Calculated properties

Within PBEsol, tungsten at the niobium position (W$_{Nb}$) (next to 8 Mo and 6 Nb) in Nb$_4$Mo$_5$ (#164) (1 in 16) is found to have a density of states N(E) averaged over approximately E$_F$ ± 0.4 eV of 0.546 states/eV per atom.